Calculated properties

PdPt3In (Pnma) by r²SCAN → closest Pt–In contact distance 2.79 Å, minimum Pt–Pt interatomic distance 2.79 Å, closest Pd–Pt contact distance 2.80 Å